First-principles data

A C atom (in C9H17HfN2; bonded to H, 2 C and Hf; one of 5 alike) of the adsorbed product of the step O-H* + HfCp(NMe2)3 → O-Hf(C5H5)(NMe2)2* + HNMe2 on α-cristobalite SiO₂(101) surface with 4.9 single silanol groups per nm² (areal coverage of 0.61 per square nanometer) was studied in r²SCAN on r²SCAN+rVV10 geometries (remark: the product may have lower forms), where its Bader charge of C (ground state) equals -0.10 e, its Bader charge of C (with the core hole, counting its charge) equals -1.29 e, its adsorbate's gain of Bader electrons with the core hole (which overstates the charge transfer) equals 0.09 and its range of the initial-state C 1s shifts over the like atoms (highest less lowest) equals 0.08 eV.